Simulation summary

With r²SCAN, we obtain for a Ga atom (bonded to 4 O; 3.12 Å from the defect) at an O vacancy with one H 4.1 Å away (charge +1; as H on metal; the missing O was bonded to 3 Ga; the metals nearest to the vacant site are Ga at 2.2 Å, Ga at 2.6 Å, Ga at 2.9 Å, Ga at 3.1 Å and Ga at 3.1 Å) in amorphous In-Ga mixed oxide with a molar In-to-Ga ratio of 1:5 (remark: not checked against measurements; a learned potential made the glass; without the cell's charged background, about 0.2 eV higher per unit of positive charge; with the core hole its sign may differ) an initial-state Ga 1s binding energy relative to the average for gallium in the defect-free film of 0.24 eV and an initial-state chemical shift of the Ga 1s XPS binding energy from the same atom's defect-free value of 0.21 eV.
With PBE0-D3(BJ) on r2SCAN+rVV10 geometries, we obtain for the reaction S-S + H2 → S-H + H-S of one molecule with one S-S bond in GeS$_{2}$ glass (search over bonds of this kind, lowest result) (remark: barely checked against measurements; a learned potential made the glass; probably about 0.2 eV too low, to judge by coupled cluster on molecules) a TS energy (relative to the isolated molecule and bare glass) of 2.09 eV.
With r2SCAN+rVV10, we obtain for MeOH adsorbed on hydroxylated MgO(111), with 13.1 bridging OH per nm² (undissociated, 1.09 molecules/nm²) a surface deformation energy of 0.19 eV, an adsorbate contribution to the deformation energy of 0.03 eV, an interaction energy of the deformed adsorbate and surface of -0.81 eV, a dispersion component of the adsorption energy from the nonlocal correlation functional of -0.14 eV, a zero-point vibrational energy difference upon adsorption of 0.04 eV and a highest harmonic wavenumber of the adsorbate of 3194 cm^-1.
With DFT-LDA, we obtain for Zn and Ge co-doped wurtzite GaN (4.17% and 4.17% of cation sites, respectively) (zero pressure, single Ga$_{44}$Zn$_{2}$Ge$_{2}$N$_{48}$ SQS realization, lowest switching path found with all atoms free to move independently, 48 f.u.) (remark: not checked against measurements) a polarization reversal barrier of 120.8 meV per formula unit.
With optB88-vdW//rev-vdW-DF2, we obtain for Si$_{3}$H$_{8}$(a) → SiH$_{3}$SiH$_{2}$SiH$_{2}$(a) + H(a) on Si-terminated Mo$_{3}$Si(110) predosed to a coverage of 14.8 F atoms/nm² (1.35 nm² of surface per periodic cell) (remark: the same calculation in rev-vdW-DF2 missed its lab check on clean surfaces' barriers; the layer has a lower arrangement that the search missed; the surface itself rearranges; counts from the reactant's rearranged layer; the top may be too high, as its layer is in a higher form than the reactant's; may include a further rebuilding of the surface; it binds differently on the clean surface) a change in apparent activation energy relative to the clean surface, both measured from the gas phase of 1.95 eV.
Calculations on an O atom (bonded to 2 Ga and 1 Zn at 1.84 to 1.91 Å) in amorphous Ga-Zn mixed oxide with a molar Ga-to-Zn ratio of 2:1 (quenched sample no. 8, free of defects) with HSE06 on r2SCAN geometries (remark: such values missed their lab check; a learned potential made the glass) yield a ¹⁷O C_Q of 5.21 MHz.
With r2SCAN+rVV10, we obtain for polar orthorhombic (Pca21) HfO2 with Al on 12.5% of the cation sites and compensating vacancies on 3.12% of the O sites (clamped to the polar phase's (001) plane at +2% biaxial strain, in its own lowest orientation, one quasi-random Hf28Al4O62 cell) (remark: the best-oriented polar phase is strongly distorted) an average AIM (Bader) charge of Al of 2.59 e, an average AIM (Bader) charge of Hf of 2.73 e and an average AIM (Bader) charge of O of -1.40 e.
With optB88-vdW on rev-vdW-DF2 geometries, we obtain for an ordered monolayer of the carboxylic acid C7H5F9O2 (R-COOH → RCOO* + H*, R = 1H,1H,2H,2H-perfluorohexyl, H* on a surface anion) on clean (001) surface of monoclinic WO$_{3}$ (remark: this kind of calculation missed its lab check; at one density or more, protons moved, so the layer isn't quite the equation's product) a surface coverage giving the lowest energy per molecule, out of 1.84 and 3.69 of 3.69 molecules/nm².
Calculations on Hf on Al's site in AlSb (F-43m) (charge +1) with r²SCAN yield an isotropic on-site force constant of Hf of 11.2 eV/Å².
Calculations on Ho-doped monoclinic Hf$_{0.5}$Zr$_{0.5}$O$_{2}$ (P21/c) with Ho on 18.8% of cation sites and charge-compensating vacancies on 4.69% of O sites (no applied stress, one SQS realization with cell contents Hf$_{13}$Zr$_{13}$Ho$_{6}$O$_{61}$) with r2SCAN+rVV10 yield an effective coordination number of O of 3.3 and an average length of bonds to O of 2.144 Å.
Calculations on a H interstitial next to a Mg-for-Zr substitution in monoclinic ZrO$_{2}$ (No. 14) (charge 0, spin 1/2, about C1 symmetry, nucleus: H with 1 O at 0.99 Å, 1 Mg at 2.12 Å and 1 Zr at 2.50 Å, part of the defect, 2.94 Å from the atom with the most spin) with PBEsol on HSE06 geometries (remark: this charge is never the stable one) yield an isotropic ¹H HFCC a$_{iso}$ of -0.73 MHz, an electron–nuclear dipolar coupling A$_{dip}$ of ¹H (A∥ = A$_{iso}$ + 2A_dip) of 1.89 MHz and a Voronoi atomic spin population ρ of 0.000 electrons.
Calculations on an O vacancy near the interface of amorphous SiO2 on β-Ga2O3(-201) (3.0 Å into the amorphous SiO2 from interface 1, at a site bonded to 2 Si, Fermi level at the VBM of β-Ga2O3, against O2 molecules) with HSE (remark: one site in one model; not checked against measurements) yield a ΔH$_{f}$ (q = +1) of 3.83 eV and a ΔH$_{f}$ (q = 0) of 5.36 eV.
Calculations on a rock-salt CaO supercell with 2 of its 16 Ca atoms replaced by Sr (one special quasirandom structure, stress-free) with DFT-LDA (remark: not checked against measurements) yield an energy relative to 0.875 rock-salt CaO + 0.125 rock-salt SrO of 32.0 meV per formula unit.
With HSE06 ΔSCF on r2SCAN+rVV10 geometries, we obtain for a surface Ge atom (bonded to 2 Ge, and to N of the adsorbate; 0.2 Å above the adsorbate-free surface's top heavy atom) beside reacted NH (inserted into a surface Ge-Ge bond) on bare Ge(100) slab with p(2×2) dimer buckling (surface coverage 0.78 nm⁻²) (remark: a 3p hole stands in for the 3d one; other products may be lower) a Ge 3d5/2 binding energy (referenced to the vacuum level of the adsorbate-free surface, calibrated to one measured line) of 33.70 eV and a ΔBE(Ge 3d5/2) vs. the substrate peak of -0.12 eV.
Calculations on N$_{2}$H$_{4}$(ad) → 2 NH$_{2}$(ad) on Rh(211) (NH precoverage: 9.4 nm⁻²) (1.07 nm² of surface per periodic cell) with optB88-vdW//rev-vdW-DF2 (remark: the same calculation in rev-vdW-DF2 missed its lab check on clean surfaces' barriers; the barrier may be too high, as the path starts above the reactants' lowest state; the layer rearranges into a higher form than its reference, and a lower one may exist; any barrier to entering the layer is left out) yield a transition-state level on the energy profile, with the gas-phase reactant as zero of 0.12 eV.
Calculations on a gain peak (mostly the antisymmetric deformation of CH3 bonded to Si) in the infrared difference spectrum (after less before, reacting groups only, field normal to the surface, 20 cm-1 line width) of the step O-H* + SiMe3(NC4H8) → O-SiMe2(NC4H8)* + CH4 on a-SiO$_{2}$ terminated by OH at an areal density of 4.1 nm⁻² (cell covering 1.5 square nanometres) with r2SCAN+rVV10 (remark: such values missed their lab check in r2SCAN+rVV10; one small patch, and a learned potential made the glass; the product may have lower forms) yield an ω$_{harm}$ of 1446 cm^-1.
Calculations on Ga on Si's site next to a vacancy of C in 4H-SiC (P63mc) (4H polytype, charge -1, on the C site with 4 Si at 1.89 Å and the Si site with 4 C at 1.89 to 1.90 Å) with r²SCAN (remark: the vacancy's electrons may be shared out unevenly) yield a Si Bader charge (one atom, 2.2 Å from the defect center) of 1.80 e, a Si Bader charge (one atom, 2.3 Å from the defect center) of 1.94 e, a Si Bader charge (one atom, 2.4 Å from the defect center) of 1.95 e, an average Bader charge of 3 C atoms 2.5 Å from the defect center of -2.53 e, a Si Bader charge (one atom, 2.9 Å from the defect center) of 2.78 e and an average Bader charge of 2 C atoms 3.1 Å from the defect center of -2.67 e.
Calculations on the gas-phase ligand exchange SnCl2 + BBr3 → SnBrCl + BBr2Cl with PBE0-D3(BJ)//ωB97X-D3(BJ) (remark: not checked against measurements) yield an enthalpy of the singlet transition state for step 2 of 2 relative to the separated reactants at 298 K of -34.5 kJ/mol.
With optB88-vdW on rev-vdW-DF2 geometries, we obtain for an ordered monolayer of the phosphonic acid C6H7O3P (R-PO(OH)2 → RPO3H* + ½ H2, R = phenyl) on (111) face of bare iridium (2-molecule cell, 5.24 molecules/nm²) (remark: not checked against measurements; a thicker slab probably binds a little more strongly) a ΔE$_{rxn}$ per molecule (vs uncoated surface + gas, negative if favourable) of -1.75 eV.
Calculations on oxygen vacancy near the interface of silicon (001) with HfSiO$_{4}$ (2.7 Å into the amorphous HfSiO4 from interface 1, the upper (001) face of Si against HfSiO4, total charge +1, reaction: H in the O vacancy → the vacancy + H on a nearby anion) with r²SCAN (remark: one path at one site in one model; the products have a lower arrangement; not checked against measurements) yield a back-reaction barrier, E$_{b}$,rev of 0.19 eV and a reaction energy, ΔE of 1.73 eV.
With rev-vdW-DF2//r2SCAN+rVV10, we obtain for the etch step (*O)SiF3 + HCl(g) → *OH + SiClF3(g) (HCl breaking the last Si-O back bond; once the site has reacted with 2 HF; the site also has a dative bond to *NH2) on amorphous Si2N2O with 1.7 NH2, 3.4 OH and 3.4 NH per nm² (at the Si that starts bonded to F at 1.64, F at 1.64, F at 1.67, N at 1.75 and O at 1.77 Å, whose 1.77 Å bond breaks, 1.18 nm² cell) (remark: not checked against measurements; its edge-sharing tetrahedra may be unusually reactive; one patch of a glass that a learned potential made; one site of one small amorphous model; the reference surface relaxed to a lower form; the surface is metastable, as it has a lower form) an E(separated products) − E(separated reactants) of 0.17 eV.
Calculations on the gas-phase protolysis MoH(CH3O)Cp2 + CH3OH → Mo(CH3O)2Cp2 + H2 with ωB97X-D3(BJ) yield a length of the newly formed Mo–O bond in the first product of 2.01 Å, a Mo-O Mayer BO (bond formed, product 1) of 0.82, a q$_{Hirshfeld}$(Mo) in product 1 of 0.61 e, a H–H bond distance (new bond, second product) of 0.76 Å and a Mayer bond index for the second product's new H-H bond of 1.00.
Calculations on a bilayer of boron phosphide on MoSSe (S-Mo-Se from the bottom) with its upper layer shifted 1/6 of the cell's long diagonal from AbA Ac stacking (sites lettered from the bottom, anions in capitals, strained to a common lattice, AbA Ba is at 1/3) with r2SCAN+rVV10 (remark: not checked against measurements) yield a relative energy with respect to AbA Ba stacking of 12.87 meV per unit cell, an interlayer distance between facing atomic planes of 3.735 Å and a ΔV (top vacuum − bottom vacuum) of 841.5 mV.
Calculations on the reaction H(g) + CH3* → CH4(g) (abstraction by a radical) at a surface C atom on diamond (110) (H-terminated apart from the reacting site) (neighbouring C site occupied by H, cell area 1.07 nm²) with ωB97M-V//r2SCAN+rVV10 with a CCSD(T) cluster correction (remark: not checked against measurements) yield a precursor-state adsorption energy before reaction (negative = bound) of -0.01 eV, an energy of reaction between isolated reactants and isolated products of -1.66 eV, a reaction energy to the adsorbed product state, referenced to the separated reactants, before desorption of -1.84 eV and an energy of desorption of the gaseous product of 0.18 eV.